First-principles data

Within r2SCAN meta-GGA, a neutral Pd vacancy in SrPdP in P63/mmc (Pd-rich) is found to have a ΔEf without atomic relaxation of 1.52 eV and a change in total magnetic moment of 0.0 μ_B.
Within r2SCAN meta-GGA, V_O× in gamma-Zn3(PO4)2 (lattice site 4e, (x, y, z) = (0.19, 0.58, 0.14), at the O-rich chemical potential) is found to have a ΔEf without atomic relaxation of 5.36 eV and a change in total magnetic moment of 0.0 μ_B.
V_Y× in tetragonal YOF in P4/nmm, No. 129 (Y-rich limit) was studied in r2SCAN meta-GGA, where its ΔEf without atomic relaxation equals 15.72 eV and its change in total magnetic moment equals 1 μ_B.
Within r²SCAN+rVV10, V_Se× in Ge4Se3S in P-1, No. 2 (Wyckoff position 2i (0.3, 0.81, 0.85), Se-rich limit) is found to have a ΔEf without atomic relaxation of 2.86 eV and a change in total magnetic moment of 0.0 μ_B.
Within r2SCAN meta-GGA, V_O× in Ca4IrO6 in R-3c, No. 167 (O-rich limit) is found to have a ΔEf without atomic relaxation of 4.82 eV and a change in total magnetic moment of 0.0 μ_B.
V_Zn× in Zn2AlO2N in Cmc2_1, No. 36 (Zn-rich limit) was studied in r2SCAN meta-GGA, where its ΔEf without atomic relaxation equals 5.87 eV and its change in total magnetic moment equals 2 μ_B.
V_C× in Mo2Ga2C in P6_3/mmc, No. 194 (C-rich limit) was studied in r2SCAN meta-GGA, where its ΔEf without atomic relaxation equals 1.13 eV and its change in total magnetic moment equals 0.0 μ_B.
Within r²SCAN+U, v_P× in Ni(VO)2(PO4)2·4H2O in I4/m, No. 87 (P-rich limit) is found to have a ΔEf without atomic relaxation of 14.36 eV and a change in total magnetic moment of -5 μ_B.
Within r2SCAN meta-GGA, V_Zn× in wurtsalt ZnZrN2 (Zn-rich limit) is found to have a ΔEf without atomic relaxation of 4.77 eV and a change in total magnetic moment of 0.0 μ_B.
Within r2SCAN meta-GGA, a neutral Sr vacancy in Ba3Sr4O7 in Immm (site 4i at 0 0 0.43, Sr-rich) is found to have a ΔEf without atomic relaxation of 9.22 eV.
Within r2SCAN meta-GGA, V_O× in C5A3 (Ca5Al6O14) (Wyckoff position 4a at (0, 0.13, 0.67), O-rich limit) is found to have a ΔEf without atomic relaxation of 6.73 eV and a change in total magnetic moment of 0.0 μ_B.
Within r2SCAN meta-GGA, V_Si× in orthorhombic MnCoSi (Si-rich limit) is found to have a ΔEf without atomic relaxation of 3.41 eV and a change in total magnetic moment of 1.5 μ_B.
A neutral Bi vacancy in SrCaZnBi2 in Cmc21 (site 4a at 0 0.43 0.51, Bi-rich) was studied in r²SCAN+rVV10, where its ΔEf without atomic relaxation equals 3.00 eV and its change in total magnetic moment equals 0.9 μ_B.
V_Ti× in TiW3 in P4/mmm, No. 123 (Ti-rich limit) was studied in r2SCAN meta-GGA, where its ΔEf without atomic relaxation equals 4.42 eV and its change in total magnetic moment equals 0.0 μ_B.
Within r2SCAN meta-GGA, V_Ga× in Pt9Ga3B4 in P-62c, No. 190 (Ga-rich limit) is found to have a ΔEf without atomic relaxation of 1.96 eV and a change in total magnetic moment of 0.0 μ_B.
V_Co× in Co2Ga2Ge in P-3m1, No. 164 (Co-rich limit) was studied in r2SCAN meta-GGA, where its ΔEf without atomic relaxation equals 0.37 eV and its change in total magnetic moment equals 0.0 μ_B.
V_O× in Cr2(PO4)(P2O7) in C2/c, No. 15 (8f position, fractional coordinates 0.09, 0.15, 0.21, oxygen-rich environment) was studied in r²SCAN+U, where its ΔEf without atomic relaxation equals 4.12 eV and its change in total magnetic moment equals 2 μ_B.
V_Ru× in Sc2RuAl3 in P6_3/mmc, No. 194 (Ru-rich limit) was studied in r2SCAN meta-GGA, where its ΔEf without atomic relaxation equals 3.42 eV.
Within r2SCAN meta-GGA, a neutral O vacancy in SiO2 in P6222 (O-rich) is found to have a ΔEf without atomic relaxation of 6.81 eV and a change in total magnetic moment of 0.0 μ_B.
Within r2SCAN meta-GGA, a neutral B vacancy in AlB2-type ScB2 in P6/mmm (B-rich) is found to have a ΔEf without atomic relaxation of 4.11 eV and a change in total magnetic moment of 0.0 μ_B.
Within r2SCAN meta-GGA, V_Al× in Sc5Al2Te2 in Cmce, No. 64 (Al-rich limit) is found to have a ΔEf without atomic relaxation of 2.63 eV and a change in total magnetic moment of 4 μ_B.
V_Ga× in In3GaO6 in Ia-3, No. 206 (Ga-rich limit) was studied in r2SCAN meta-GGA, where its ΔEf without atomic relaxation equals 11.35 eV and its change in total magnetic moment equals 1 μ_B.
V_Rh× in tetragonal spinel CuRh2O4 (Rh-rich limit) was studied in r2SCAN meta-GGA, where its ΔEf without atomic relaxation equals 3.33 eV and its change in total magnetic moment equals -0.4 μ_B.
V_Cu× in infinite-layer CaCuO2 (Cu-rich limit) was studied in r2SCAN meta-GGA, where its ΔEf without atomic relaxation equals 2.67 eV.